Computed values

SrMg2Sn4 (P-1), Ga substituting for Sn (site 4 of 4), 1 in 16 / DFT (PBEsol) / density of states within about 0.4 eV of the Fermi level: 0.402 states/eV per atom
MgPt2Ga2 (Pmmn) / WC / density of states within about 0.4 eV of the Fermi level: 0.341 states/eV per atom
Mg2PdZn5 (I4/mmm), Cu substituting for Mg, 1 in 8 / r2SCAN meta-GGA (remark: doubtful: the k-mesh, or the interpolation on it, may be too coarse) / density of states within about 0.4 eV of the Fermi level: 0.258 states/eV per atom
MgNiSi (I4/mmm), neutral point defect V_Si, simulation box of 30 atoms / DFT-LDA / density of states within about 0.4 eV of the Fermi level: 0.502 states/eV per atom
Sr2Ag4GaSn3 (C222), point defect Sb_Sn (4-fold site), on 1 of 9 sublattice sites / HSE06 hybrid DFT / density of states within about 0.4 eV of the Fermi level: 0.382 states/eV per atom
Fe2NiTe2, point defect Ga_Fe in a sheet, on 1 of 8 sublattice sites / DFT (PBEsol) / density of states within about 0.4 eV of the Fermi level: 0.812 states/eV per atom / spin polarisation near the Fermi level: -26.88 % / largest spin moment on one atom: 2.383 μB
FePt2Ni (P4/mmm), V substituting for Pt, 1 in 16 / vdW-DF2 (remark: doubtful) / density of states within about 0.4 eV of the Fermi level: 1.031 states/eV per atom / spin polarisation near the Fermi level: -44.77 % / net spin moment of the cell: 31.19 μB / largest spin moment on one atom: 2.891 μB
La2Ir4ZnGe3 (P-4m2), point defect Ga_Zn, on 1 of 4 sublattice sites / HSE06 hybrid DFT / density of states within about 0.4 eV of the Fermi level: 0.444 states/eV per atom
Hf3VC4 (Pm-3m), point defect Ti_Hf, on 1 of 12 sublattice sites / SOGGA / density of states within about 0.4 eV of the Fermi level: 0.354 states/eV per atom
Si7C5 (Pm), neutral point defect V_Si (site 7 of 7), simulation box of 24 atoms / HSE06 hybrid DFT / density of states within about 0.4 eV of the Fermi level: 0.112 states/eV per atom
WAs2 (C2/m) / DFT-LDA / density of states within about 0.4 eV of the Fermi level: 0.416 states/eV per atom
Mn3CoAl4 (P4/mmm), point defect Ge_Al (12-fold site), on 1 of 16 sublattice sites / r2SCAN meta-GGA / density of states within about 0.4 eV of the Fermi level: 0.463 states/eV per atom / spin polarisation near the Fermi level: -27.93 % / net spin moment of the cell: 31.58 μB / largest spin moment on one atom: 2.886 μB
YPtCuGa2 (P4/nmm), point defect Zr_Y, on 1 of 6 sublattice sites / vdW-DF2 / density of states within about 0.4 eV of the Fermi level: 0.539 states/eV per atom
CaYAuGe (F-43m), point defect Si_Ge, on 1 of 8 sublattice sites / r2SCAN+SOC / density of states within about 0.4 eV of the Fermi level: 0.300 states/eV per atom
BaSrZn2SiSn (P3m1), neutral Zn-on-Sn antisite, 24-atom cell / HSE06 hybrid DFT / density of states within about 0.4 eV of the Fermi level: 0.274 states/eV per atom
Ni3Fe (P4/nmm), point defect Pd_Ni (site 1 of 3), 8.33% Pd-doped / r2SCAN meta-GGA / density of states within about 0.4 eV of the Fermi level: 1.008 states/eV per atom / spin polarisation near the Fermi level: -72.20 % / net spin moment of the cell: 19.45 μB / largest spin moment on one atom: 2.911 μB
Ca4Ni (R-3m), point defect Zn_Ni, on 1 of 7 sublattice sites / r2SCAN+rVV10 / density of states within about 0.4 eV of the Fermi level: 0.741 states/eV per atom
AuCuSn2 (P-3m1), neutral point defect V_Au (next to 2 Au and 6 Sn), simulation box of 36 atoms / r2SCAN meta-GGA / density of states within about 0.4 eV of the Fermi level: 0.337 states/eV per atom
PdAl2 (Fm-3m), point defect Sb_Al, on 1 of 32 sublattice sites / r2SCAN meta-GGA (remark: doubtful) / density of states within about 0.4 eV of the Fermi level: 0.319 states/eV per atom
Zr5NbPt2 (P-4m2) / r2SCAN meta-GGA / density of states within about 0.4 eV of the Fermi level: 0.925 states/eV per atom
LaAg2O4 (I41/a), neutral point defect V_La, simulation box of 28 atoms / DFT (PBEsol) / density of states within about 0.4 eV of the Fermi level: 0.345 states/eV per atom
TiIrCuAl6 (P4mm) / rSCAN / density of states within about 0.4 eV of the Fermi level: 0.405 states/eV per atom
Ta2IrRu5Si4 (I4/mmm) / r2SCAN meta-GGA / density of states within about 0.4 eV of the Fermi level: 0.479 states/eV per atom / shear modulus (Hill average): 107.5 GPa / Young's modulus (Hill average): 285.6 GPa / energy of mixing from TaRu3Si2 and TaIr3Si2 in the P4/mmm structure: -7.210 meV/atom / Poisson's ratio (Hill average): 0.329 / longitudinal speed of sound in a polycrystal: 5.929 km/s
Ca2Pt4CuGe3 (P-4m2), neutral point defect Cu_Ge (4-fold site), simulation box of 30 atoms / r2SCAN+SOC / density of states within about 0.4 eV of the Fermi level: 0.447 states/eV per atom